Calculations on the (110) surface plane of Fr2Se (Fm-3m, #225) (t_film = 8.9 Å) with DFT (r2SCAN) yield an IP of 3.12 eV.
Calculations on the (10-10) surface plane of Mg6RhBi2 (P-62m, #189) (t_film = 21.1 Å) with r2SCAN+SOC yield an electronic DOS in a window of about ±0.2 eV centered on the Fermi energy of 0.242 states/eV per atom.
Calculations on Bi substituting for Te (site 2 of 3) in Ba2GaTe4 (P21/m) (1 in 16) with OFR2 (remark: doubtful: it includes the strain energy of another functional's geometry) yield a ΔE_sub of 2.18 eV.
Calculations on a Cu atom occupying a Fe lattice site (CuFe) in pyrite-type FeF2 (on 1 of 16 sublattice sites) with DFT (r2SCAN) yield a unit-cell parameter a of 5.104 Å, an average bond length at the dopant site (6 nearest neighbors) of 2.186 Å and a ΔV/V (per-atom volumes) of 0.693 %.
With DFT (r2SCAN), we obtain for the (11-20) surface plane of KIrSe2 (R-3m, #166) (t_film = 7.7 Å) an IP of 3.72 eV.
With DFT (LDA), we obtain for a neutral O monovacancy (VO) (site 4 of 5) in H2InPO5 (P-1, #2) (36-atom simulation cell) a calculated largest energy gap near the Fermi level of 3.453 eV and a calculated energy separation between the highest filled and lowest empty states of 3.453 eV.
With PET-OMat-S (machine-learned potential), we obtain for the (0001) surface plane of Ca3Sn (P6_3/m, #176) (t_film = 11.0 Å) a surface energy per unit area of 0.53 J m⁻².
With DFT-PBEsol, we obtain for Cu4PdO8 (F-43m) a magnetic moment of 0.28 μB per atom.
Calculations on a Be atom occupying a Cu lattice site (BeCu) in La2Cu2O5 (Pbam, #55) (on 1 of 8 sublattice sites) with DFT (r2SCAN) yield a unit-cell parameter a of 5.374 Å, a b lattice parameter of 10.45 Å, a cell length c of 3.925 Å, an average bond length at the dopant site (4 nearest neighbors) of 1.764 Å and a ΔV/V (per-atom volumes) of -0.945 %.
Calculations on a Re atom occupying a Si lattice site (ReSi) in wurtz-stannite MgCu2SiSe4 (on 1 of 4 sublattice sites) with r2SCAN+D3(BJ) (remark: doubtful: it includes the strain energy of another functional's geometry) yield a ΔE_sub of 2.84 eV.
Calculations on the (110) surface plane of W2MoGe3Si3 (I4mm, #107) (t_film = 6.9 Å) with hybrid DFT (HSE06) yield a calculated band gap of 0.00 eV.
Calculations on a neutral P-on-Ga antisite (site 2 of 5) in InGa5P5As (Cm) (36-atom cell) with DFT (r2SCAN) yield an average nearest-neighbor outward relaxation at the defect site of 0.030 Å and a largest displacement of a host atom of 0.197 Å.
With AM05, we obtain for a Pb atom occupying an In lattice site (PbIn) (6-fold site) in ordered In0.5Ga0.5S0.75Te0.25 (Pm, #6) (on 1 of 8 sublattice sites) (remark: doubtful: it includes the strain energy of another functional's geometry) a ΔE_sub of 0.91 eV.
Calculations on a Sb atom occupying a Se lattice site (SbSe) in BeSe (P4/nmm, #129) (on 1 of 16 sublattice sites) with r2SCAN+D3(BJ) yield a unit-cell parameter a of 3.619 Å, a cell length c of 5.730 Å, an average bond length at the dopant site (4 nearest neighbors) of 2.492 Å and a ΔV/V (per-atom volumes) of 1.829 %.
Calculations on a sheet of 4H-AgI (P63mc) (1 layer) with r2SCAN+D3(BJ) yield a cleaving energy of 0.24 J m⁻².
With PET-OMat-S (machine-learned potential), we obtain for Ag12AlGa5 (P-62m, #189) a bulk modulus K of 83 GPa.
With DFT (r2SCAN), we obtain for a neutral Fr interstitial in Fr2HCl (R-3m) (28-atom cell) (remark: doubtful: the moment doesn't fit the electron count, so bands are partly filled on this k-mesh) a calculated largest energy gap near the Fermi level of 3.034 eV and a calculated energy separation between the highest filled and lowest empty states of 0.000 eV.
With HSE12s, we obtain for CsPbIBr2 (Pmn2_1, #31) a calculated band gap of 3.53 eV.
With mBEEF, we obtain for neutral antisite Ti on the W sublattice (TiW) in TiWB2 (Amm2, #38) (28-site supercell, all Δμ = 0 relative to the elemental phases) (remark: doubtful: it includes the strain energy of another functional's geometry) an E_form of -0.78 eV.
Calculations on the (100) surface plane of Zr2Co2Sn (P4/mbm, #127) (t_film = 14.2 Å) with PET-OMat-S (machine-learned potential) yield a surface energy per unit area of 1.48 J m⁻².
With DFT-PBEsol, we obtain for Y3Pd4Ga4 (Immm, #71) a formation energy from the elements of -0.88 eV atom⁻¹.
With TASK, we obtain for a N atom occupying a C lattice site (NC) in Hf2Ru6C (Fm-3m, #225) (on 1 of 4 sublattice sites) an electronic DOS in a window of about ±0.4 eV centered on the Fermi energy of 0.835 states/eV per atom.
Calculations on TbB6 (Pm-3m, #221) with PBEsol+SOC yield a magnetic moment of 0.80 μB per atom.
Calculations on a Nb atom occupying a Ti lattice site (NbTi) in Cs2TiP2 (Ibam, #72) (on 1 of 6 sublattice sites) with DFT (r2SCAN) yield a ΔE_sub of 0.92 eV.
Calculations on spinel Mg2GeO4 with DFT-PBEsol yield a bulk modulus K of 171 GPa. Experimentally, it has a bulk modulus of 179 GPa (spinel, single crystal, 298 K, adiabatic).
With DFT-PBEsol, we obtain for a neutral Hf vacancy in HfZr2N3 (P-6m2) (48-atom cell) an electronic DOS in a window of about ±0.4 eV centered on the Fermi energy of 0.260 states/eV per atom.
Calculations on a Te atom occupying a Se lattice site (TeSe) in Co3Sn2Se2 (R-3m, #166) (on 1 of 8 sublattice sites) with DFT-PBEsol yield a unit-cell parameter a of 5.357 Å, a cell length c of 13.73 Å, an average bond length at the dopant site (3 nearest neighbors) of 2.406 Å and a ΔV/V (per-atom volumes) of 1.488 %.
With LAK, we obtain for AuAl7 (Fm-3m, #225) (remark: doubtful) an electronic DOS in a window of about ±0.4 eV centered on the Fermi energy of 0.319 states/eV per atom.
With hybrid DFT (HSE06), we obtain for the (11-20) surface plane of In3PSb2 (P-3m1, #164) (t_film = 8.0 Å) a calculated band gap of 0.00 eV.
With DFT-PBEsol, we obtain for ordered Mg0.6Zn0.3Hg0.1S0.2Te0.8 (Cm, #8) a hole effective mass (harmonic mean over directions) of 0.290 mₑ and a mixing enthalpy with respect to R3m Mg3Zn2STe4 and R3m Mg3Hg2STe4 of -3.827 meV per atom.
With DFT (r2SCAN), we obtain for ordered Nb0.75Ta0.25W1.5Mo0.5 (Immm, #71) a bulk modulus K of 266 GPa.
Calculations on BaLa2Co (R3m) with HSEsol yield a calculated band gap of 0.00 eV.